| Crystal | Space group | Theory | Average interband dielectric loss factor ε″ over the 800–2500 nm band |
|---|---|---|---|
| NiRhSi | P4/nmm | r2SCAN | 28 |
| Ti5InSb2 | I4/mcm | r2SCAN | 36 |
| SrPtAl | Pbcm | r2SCAN | 22 |
| ScPtP | P-62m | r2SCAN | 23 |
| MgRh2In | P4/mmm | r2SCAN | 19 |
| La6SiAs2Te3 | C2/m | r²SCAN+rVV10 | 2.7 |
| SrIrSn | C2/m | r2SCAN | 22 |
| ErCoGa5 | P4/mmm | r2SCAN | 29 |
| NbRu2Zn | P4/mmm | r2SCAN | 24 |
| MgZrNiPt | F-43m | r2SCAN | 53 |
| MoPd6Pt2 | C2/m | r2SCAN | 83 |
| Hf3Co2In3 | P-62m | r2SCAN | 30 |
| Fe4CoAl | P4/mmm | r2SCAN | 36 |
| ordered Sr0.5Ca0.5Zn | P4/mmm | r2SCAN | 24 |
| Pd2Ge3 | Pnma | r2SCAN | 45 |
| Hf3V4P4 | Immm | r2SCAN | 43 |
| TlFeOsO6 | P312 | r²SCAN+U | 7.0 |
| HoPd2Si | Pnma | r2SCAN | 32 |
| YSc2AgC | P4/mmm | r2SCAN | 15 |
| ScAg3Au | Cm | r2SCAN | 24 |
| Sr2MgAg3Bi4 | P-4m2 | r²SCAN+rVV10 | 9.5 |
| Zr3Rh4P4 | Immm | r2SCAN | 30 |
| Ti8ZnC4 | C2/m | r2SCAN | 31 |
| Hf2RuB2 | P4/mbm | r2SCAN | 26 |
| Zr3CTe3 | P2_1/m | r2SCAN | 15 |
| La4Si2Sb | I-42d | r2SCAN | 18 |
| Ca2NiCuN | P4/mmm | r2SCAN | 19 |
| Pd8SnGe2 | Immm | r2SCAN | 40 |
| Sr2Ag4SnBi3 | P-4m2 | r²SCAN+rVV10 | 19 |
| Rh3ZnIn3 | R-3m | r2SCAN | 41 |
| LaRh2B2C | I4/mmm | r2SCAN | 21 |
| InSnBi2 | P4/mmm | r²SCAN+rVV10 | 52 |